Computed values

| Crystal | Space group | Case | Method | Remark | Result |
|---|---|---|---|---|---|
| AuCuIn | I4/mmm | (001) surface plane, 20.4 Å film | hybrid DFT (HSE06) | - | calculated electronic band gap 0.00 eV |
| Sr3Ti2SnO9 | P-3m1 | neutral Ti-on-Sr antisite (site 1 of 2), 30-atom cell | DD-r2SCANH | - | total magnetization of the cell 2 μ_B; largest local spin magnetic moment μ_spin 1.677 μ_B |
| NiCd3 | Pm-3m | (111) surface plane, 4.7 Å film | MACE-MPA-0 (machine-learned potential) | - | E_surf 0.48 J m-2 |
| Au4Sn3Sb | Pmm2 | - | DFT (r2SCAN) | - | calculated electronic band gap 0.00 eV |
| HfV | Pm-3m | - | MS2 | doubtful: it includes the strain energy of another functional's geometry | mixing energy relative to V and Hf in the Im-3m structure -76.95 meV/atom |
| KCuH2 | I-42d | V_{H}^0, 32-atom cell | PBE0 | doubtful | calculated largest gap near E_F 1.512 eV |
| AgSn2Bi | Cmcm | (001) surface plane, 17.1 Å film | hybrid DFT (HSE06) | - | calculated electronic band gap 0.00 eV |
| Ba2MgAu6Si | R-3m | In_{Au}, 1 in 18 | DFT (r2SCAN) | - | DOS within ~0.4 eV of E_F 0.399 states/eV per atom |
| Ru2Co2PtAl5 | P4mm | V_{Al}^0 (site 1 of 5), 40-atom cell | DFT (PBEsol) | doubtful | total magnetization of the cell 0.000 μ_B |
| IrCu7 | Fm-3m | V_{Ir}^0, 32-atom cell | hybrid DFT (HSE06) | - | DOS within ~0.4 eV of E_F 0.309 states/eV per atom |
| Ti4AlSiC2 | P-6m2 | - | DFT (PBEsol) | - | lowest optical-branch frequency at the BZ center (negative for an imaginary mode) 109.7 cm⁻¹ |
| MgCu2Zn4 | I4/mmm | Ga_{Mg}, 1 in 4 | DFT (LDA) | - | DOS within ~0.4 eV of E_F 0.311 states/eV per atom |
| ordered Ga0.25Al0.75Sb | Pm | Si_{Ga}, 1 in 4 | DFT (PBEsol) | - | substitution energy 1.28 eV |
| CaAuZn3 | I4mm | (100) surface, 6.1 Å film | DFT (PBEsol) | - | E_surf 0.97 J m-2 |
| SnPbGeBr6 | P312 | - | rev-vdW-DF2 | - | conduction-band effective mass 0.37 mₑ |
| CdGePAs | Cc | (010) surface plane, 8.2 Å film | DFT (LDA) | - | conduction band minimum below the vacuum level 4.63 eV |